First-principles data

MgZn7S4Se4 (Cm), Te substituting for S (site 2 of 4), 1 in 8 | r²SCAN | lattice constant a 14.67 Å | lattice constant b 3.966 Å | lattice constant c 13.71 Å | mean distance from the doped site to its 4 nearest neighbours 2.590 Å | change in volume per atom 2.470 %
TiHf2O6 (001) surface (P4_2/mnm), 18.7 Å slab | r2SCAN+D3(BJ) | electron affinity 1.9 eV
Ni2HfTe3 (C2/m) | r²SCAN | density of states within about 0.4 eV of the Fermi level 0.776 states/eV per atom
Al2Mo2B7C (P1), intermediate pair configuration | r²SCAN | shortest distance between the two C atoms 2.921 Å
Al4Ga4Mg5 (P-1), neutral V_Mg defect (4-fold site), 26 atoms per supercell | r²SCAN | density of states within about 0.4 eV of the Fermi level 0.394 states/eV per atom
Sc4As3Te (Cmmm), P substituting for Te, 1 in 4 | rev-vdW-DF2 | density of states within about 0.4 eV of the Fermi level 0.261 states/eV per atom
cubic Laves phase Co2Yb, Ti_Yb defect, dopant: Ti, 25% | GGA-PBEsol (remark: 4f moments left out) | largest spin moment on one atom 0.703 μB
Zr5Ge3 (P63/mcm), Ti substituting for Zr (15-fold site), 1 in 20 | r²SCAN | density of states within about 0.4 eV of the Fermi level 0.515 states/eV per atom
NiCo4Ru (110) surface (Amm2), 5.3 Å slab | HSE | net moment 1.9 μB/atom
Zn2IrTi (110) surface (F-43m), 6.5 Å slab | optPBE-vdW (remark: doubtful: the cell's symmetry or starting geometry may have kept it from a lower structure) | work function 4.6 eV
palladium(II) selenite (C2/m), sheet, N = 2 layers | HISS | electron affinity 3.7 eV
TiMo3 (P21/m), (010) surface, 8.8 Å film | HSE | density of states within about 0.2 eV of the Fermi level 0.472 states/eV per atom
Al4Co2Rh (R-3m) | HSE | density of states within about 0.2 eV of the Fermi level 0.489 states/eV per atom
ordered chalcopyrite zinc tin diphosphide, Ag_Sn defect, 1 out of 8 | HSE (remark: doubtful: it includes the strain energy of another functional's geometry) | substitution energy 3.3 eV
L12 FePd3 (Pm-3m) | TM | net moment 1.1 μB/atom; vs observed: saturation moment per atom = 1 μB (Cu3Au type, approximate value)
HgK2GeSe4 (I-42m) | HSE | mean electron mass 0.44 m_e
Mo4VSi3 (101) surface (I4/mcm), 8.6 Å slab | r²SCAN | mean distance to the nearest neighbour 2.503 Å | distance between the film's outermost nuclei 7.309 Å | shortest distance between two atoms 2.391 Å
RhCaSb2 (P4/nmm) | BLYP (remark: doubtful) | density of states within about 0.2 eV of the Fermi level 0.766 states/eV per atom
ordered TaTe2.5Se1.5 (Pm) | GGA-PBEsol | calculated band gap 0.0 eV
CaMgAgAu4 (I-4m2) | r2SCAN+D3(BJ)-ATM+SOC | volume 19 Å³/atom
potassium cuprate(III) (Cmcm), (100) slab, 8.9 Å slab | GAM (remark: doubtful: it includes the strain energy of another functional's geometry) | surface energy 0.3 J/m2
γ-pentaniobium trisilicide, Sb_Nb defect (8-fold site), 1 out of 20 | AM05 (remark: doubtful: it includes the strain energy of another functional's geometry) | substitution energy 3.3 eV
ScSiSe3 (R-3) | r2SCAN+D3(BJ) | lattice constant a 6.482 Å | lattice constant c 19.93 Å | density 4.257 g/cm³ | mean distance to the nearest neighbour 2.366 Å | mean spacing of the layers 6.644 Å
HfTa2C2 (Immm), neutral Ta vacancy, 35-atom cell | GGA-PBEsol | density of states within about 0.4 eV of the Fermi level 0.351 states/eV per atom
Ga2PdY2 (010) surface (C2/m), 6.4 Å slab | PET-OMat-S (machine-learned potential) | surface energy 1.2 J/m2
BiLa3O6 (R-3), Br_O defect (site 2 of 2), 1 out of 24 | BEEF-vdW (remark: doubtful: it includes the strain energy of another functional's geometry) | substitution energy 2.9 eV
FeMo4Ta5 (P4/mmm), neutral V_Ta defect (site 1 of 3), pure-element reservoirs, 40-atom supercell | SevenNet-0 (machine-learned potential) | defect formation energy 3.2 eV
SnIn2ZnAs4 (I-42m), Ga_Zn defect, 1 out of 4 | HSE | calculated widest gap near the Fermi level 0.296 eV | calculated gap between filled and empty levels 0.000 eV
PtY2Te (11-20) surface (R3m), 12.4 Å slab | HSE (remark: doubtful: it includes the strain energy of another functional's geometry) | surface energy 1.0 J/m2
NiCu2V18P3 (P3) | SevenNet-l3i5 (machine-learned potential) (remark: doubtful: it includes the strain energy of another functional's geometry) | energy of mixing from V6NiP and V6CuP in the P3 structure 0.266 meV/atom
Rh3Ru4 (0001) surface (P6_3/m), 4.3 Å slab | HSE12 | calculated band gap 0.0 eV
ZnCoY2 (P4/mmm) | r²SCAN | density of states within about 0.2 eV of the Fermi level 0.597 states/eV per atom | mean Fermi velocity 4.336 10⁵ m/s | spin polarisation near the Fermi level -1.33 % | largest spin moment on one atom 1.433 μB